Task: estimate the HSE06 ΔSCF on r2SCAN geometries result for a Ga atom (neighbours O at 1.82, 1.84 and 1.86 Å; H at 1.60 Å; nearest metal Ga at 3.09 Å; 1.6 Å from the defect) at an O vacancy holding one H (charge +1; as H on metal; the missing O was bonded to 2 In and 1 Ga; nearest metals Ga at 1.8 Å, In at 2.3 Å, In at 2.4 Å, Ga at 3.3 Å and In at 3.4 Å) in low-density a-InGaZnO4 (ρ = 5.24 g/cm³) (remark: not checked against measurements; a learned potential made the glass; without the cell's charged background, about 0.2 eV higher per unit of positive charge).
Answer: core-level Ga 2p binding-energy shift (relative to its element's mean in the defect-free film) 0.02 eV

Task: estimate the HSE06 ΔSCF on r2SCAN geometries result for a Ga atom (neighbours O at 1.81, 1.84, 1.85 and 1.90 Å; nearest metal Zn at 2.84 Å) in a-In–Ga–Zn–O with cation ratio In:Ga:Zn = 1:1:2 (defect-free, quenched sample 3) (remark: not checked against measurements; a learned potential made the glass).
Answer: core-level Ga 2p binding-energy shift (relative to its element's mean in the defect-free film) 0.34 eV

Task: estimate the PBEsol ΔSCF on r2SCAN geometries result for O_i-Si_Ga in monoclinic Ga2O3 (charge -1, on the Ga site with 4 O at 1.84 to 1.87 Å, atom: Ga with 5 O at 1.87 to 1.99 Å, 1.9 Å from the defect) (remark: such values missed their lab check, which had only other elements).
Answer: core-level Ga 2p binding-energy shift (relative to the same site in the perfect crystal) -0.70 eV and core-level Ga 2p binding-energy shift (relative to the mean over Ga's sites in the perfect crystal) -0.64 eV

Task: estimate the r2SCAN ΔSCF result for V_N-O_N in wurtzite GaN (charge 0, atom: Ga with 2 N at 2.00 Å, 1 O at 2.20 Å and 1 Ga at 2.65 Å, 1.7 Å from the defect) (remark: such values missed their lab check, which had only other elements).
Answer: core-level Ga 2p binding-energy shift (relative to the perfect crystal) -0.12 eV, initial-state part of the Ga 2p shift (relative to the perfect crystal) 0.32 eV and final-state (screening) part of the Ga 2p shift (relative to the perfect crystal) -0.44 eV